Compound, Symmetry, System, Method, Result
YCo₂Si₂ (100), I4/mmm, 11.5 Å thick layer, PBEsol, electron work function 4.27 eV
Y3InO, Pm-3m, -, SCAN, density of electronic states g(E) within roughly 0.4 eV on either side of the Fermi level 0.627 states/eV per atom